r²SCAN+rVV10 with HSE06 band edges predicts that a vanadium vacancy in orthorhombic V2O5 [Pnma] (site 4c at 0.37 0.25 0.02) (remark: further charges may be stable) has an ε(2-/1-) − Ev of 2.54 eV, an Ec − ε(2-/1-) of 1.02 eV, an ε(3-/2-) − Ev of 3.38 eV and an Ec − ε(3-/2-) of 0.18 eV.
DFT (r2SCAN) predicts that a (110) slab of tetragonal RhBa2O4 [I4/mmm] (top layer half a layer of O, then Ba2RhO2) has a sphere-integrated magnetic moment of the topmost rhodium atoms of 1.20 Bohr magnetons.
r²SCAN+rVV10 with HSE06 band edges gives a S-for-Cl substitution in monoclinic C10Cl8 [P2_1/c] (site 4e at 0.47 0.5 0.16, in equilibrium with the phases into which the crystal would decompose) a formation energy E_f of the defect with charge +1 for a Fermi level at the top of the valence band of 2.13 eV, a formation energy E_f of the defect with charge 0 for a Fermi level at the top of the valence band of 1.41 eV and a formation energy E_f of the defect with charge -1 for a Fermi level at the top of the valence band of 3.12 eV.
hybrid DFT (HSE06) predicts that a Sn-for-In substitution in monoclinic GaIn2Cu3Se6 [C2] (site 2b at 0 0.75 0.5) has an ε(0/1+) − Ev of 0.95 eV and an Ec − ε(0/1+) of 0.00 eV.
hybrid DFT (HSE06) gives a (20-1) slab of triclinic Cd(H2PO3)2·H2O [P-1] (top layer O (out of HO), then H (out of HO) and CdH2PO3, from the bulk band edges) an E_vac − E_VBM of 8.77 eV.
r²SCAN with HSE06 band edges predicts that interstitial O in HfGe2O6 [C2/c] (remark: further charges may be stable) has a no-phonon line energy for hole trapping by the defect in charge state -2 of 3.22 eV, a lattice relaxation energy for hole capture by the -2 charge state of 1.26 eV, an average vibrational quantum for hole capture by a center of charge -2 of 44 meV, a lower bound on the Huang–Rhys factor S for hole capture in charge state -2 of 28.7, a classical barrier ΔEb for non-radiative hole capture in the -2 charge state of 0.76 eV and an emission maximum assuming radiative hole capture by a center of charge -2 of 1.96 eV.
r²SCAN+rVV10 with HSE06 band edges gives Zr on Y's site in BaYCuTe3 [Cmcm] (in the growth that favours it most) (remark: further charges may be stable) a formation energy with the Fermi level at midgap of 0.30 eV.
DFT (r2SCAN) gives a neutral In vacancy in tetragonal In2Rh [P4/mmm] (In-rich) a formation energy of 1.11 eV.
DFT (r2SCAN) gives a (110) slab of tetragonal Bi2Pt4Ti3Sb2 [I-42m] (top layer TiPt2Sb2, then Pt, from the bulk band edges) an E_vac − E_VBM of 4.65 eV.
hybrid DFT (HSE06) gives In vacancy in AgIn5Se8 [P-42m] (site 1b at 0.5 0.5 0.5) (remark: further charges may be stable) an ε(3-/1-) − Ev of 0.89 eV and an Ec − ε(3-/1-) of 0.29 eV.
DFT (r2SCAN) predicts that a (0001) slab of hexagonal AuScSi [P-6m2] (top layer Sc, then Au) has a vacuum work function of 3.09 eV.
DFT (r2SCAN) gives a (10-10) slab of hexagonal ScF3 [P6/mmm] (top layer half a layer of ScF, then 2 F, from the bulk band edges) an E_vac − E_VBM of 10.82 eV.